Simulation summary

Task: estimate the MACE-MPA-0 (machine-learned potential) result for orthorhombic Hf4Zr3Mn in No. 25 (shear strain of +1.12% between the [001] and [010] directions).
Answer: strain energy per atom 0.193 meV atom⁻¹ and τ_shear 0.255 GPa